First-principles data

orthorhombic NiInCl3 (space group Pnma) was studied in r2SCAN+U+rVV10, where its volumetric mass density equals 4.08 g/cm3 and its energy above the convex hull of competing phases equals 109 meV/atom.
Ba3P14 (space group R32) was studied in r2SCAN+rVV10, where its volumetric mass density equals 3.15 g/cm3, its energy above the convex hull of competing phases equals 157 meV/atom and its cohesive energy equals 3.78 eV atom⁻¹.
orthorhombic LiRh2B2 (space group Fddd) was studied in PBE, where its volumetric mass density equals 5.70 g/cm3, its energy above the convex hull of competing phases equals 136 meV/atom, its cohesive energy equals 5.42 eV atom⁻¹ and its DOS(EF) equals 0.20 per eV per atom.
monoclinic Tl2Hg3Se4 (space group C2/c) was studied in r2SCAN, where its volumetric mass density equals 8.26 g/cm3, its energy above the convex hull of competing phases equals -17 meV/atom and its cohesive energy equals 2.08 eV atom⁻¹.
PmMg12Cd2SnBi9 (space group P-1) (no spin) was studied in r2SCAN, where its volumetric mass density equals 5.71 g/cm3.
orthorhombic-II zirconium dioxide was studied in r2SCAN+rVV10, where its volumetric mass density equals 6.80 g/cm3, its energy above the convex hull of competing phases equals 64 meV/atom and its cohesive energy equals 7.63 eV atom⁻¹. Experiment gives ZrO2 (monoclinic, P21/c) a density of 5.83 g/cm³ (theoretical (fully dense)) and a cohesive energy of 7.562 eV per atom (0 K).
monoclinic Li2ZnO2 (space group Pm) was studied in r2SCAN, where its volumetric mass density equals 3.20 g/cm3 and its cohesive energy equals 3.82 eV atom⁻¹.
Within r2SCAN, tetragonal ferric vanadate (space group I4_1md) is found to have a volumetric mass density of 4.75 g/cm3 and a cohesive energy of 5.53 eV atom⁻¹. Experimentally, FeVO4 (P-1) has a density of 3650 kg/m³, or 3.65 g/cm³.
rutile vanadium dioxide (space group P4_2/mnm) was studied in r2SCAN+U+rVV10, where its volumetric mass density equals 4.70 g/cm3. In experiments on it, the density is 4.65 g/cm³ (C4 (rutile type)).
Within r2SCAN+rVV10, rhombohedral LiYS2 (space group R-3m) is found to have a volumetric mass density of 3.30 g/cm3, an energy above the convex hull of competing phases of -51 meV/atom and a cohesive energy of 5.17 eV atom⁻¹.
Within r2SCAN+rVV10, monoclinic SrPbBr4 (space group P2_1) is found to have a volumetric mass density of 5.16 g/cm3 and a cohesive energy of 3.56 eV atom⁻¹.
Pb2MnReO6 (space group I4mm) was studied in r2SCAN+U, where its volumetric mass density equals 8.96 g/cm3 and its energy above the convex hull of competing phases equals 6 meV/atom.
Within r2SCAN+rVV10, rhombohedral Li3NiMn4O8 (space group R-3m) is found to have a volumetric mass density of 4.82 g/cm3 and a cohesive energy of 4.90 eV atom⁻¹.
TiMnSnSb (space group P3m1) was studied in r2SCAN+rVV10, where its volumetric mass density equals 6.70 g/cm3, its cohesive energy equals 3.91 eV atom⁻¹ and its DOS(EF) equals 0.546 per eV per atom.
Within r2SCAN+rVV10, hexagonal BiTeF (space group P6_3mc) is found to have a volumetric mass density of 7.32 g/cm3, an energy above the convex hull of competing phases of 120 meV/atom and a cohesive energy of 3.20 eV atom⁻¹.
Sr2FeSbO6 (space group I4/m) was studied in r2SCAN+U, where its volumetric mass density equals 5.98 g/cm3 and its energy above the convex hull of competing phases equals -41 meV/atom.